Computed values

Crystal	Space group	Case	Functional	Remark	Result
As1 Ga6 N5	P31m, #157	-	SevenNet-0 (machine-learned potential)	-	bulk modulus K 107 GPa
In₃GaAl₂P₆ (indium gallium aluminum phosphide)	P3m1, #156	-	PBEsol	-	V/N 22.8 A^3/atom
GaAlN₂ (gallium aluminum nitride)	P3m1, #156	biaxially strained by -0.8% in the (11-20) plane	PBE	-	energy relative to the unstrained structure 1.726 meV per atom; mean in-plane stress (negative in compression) -3.048 GPa
N2 O1 Ti2	Cmc2₁, #36	uniaxial strain ∥ [100]: +1.5%	PBEsol	doubtful	orientationally averaged effective hole mass (harmonic average) 1.985 m0
YSc₂InN₄ (yttrium scandium indium nitride)	Pmm2, #25	biaxially strained by +1% in the (001) plane	PET-OMAD-S (machine-learned potential)	-	V/N 12.5 A^3/atom
InGaS₃ (indium gallium sulfide)	R32, #155	-	MACE-MPA-0 (machine-learned potential)	without LO-TO splitting	ω_max(Γ) 322 cm-1
NbWS4	P-6m2	-0.5% biaxial strain in the (0001) plane	GFN1-xTB (tight binding)	-	V/N 16.6 A^3/atom
F1 Na2 Pr1 Te2	Cmmm, #65	-	PBE	-	density of electronic states g(E) within roughly 0.2 eV on either side of the Fermi level 1.028 states/eV per atom; spin polarization around the Fermi energy 95.61 %; largest atomic spin magnetic moment 2.014 μB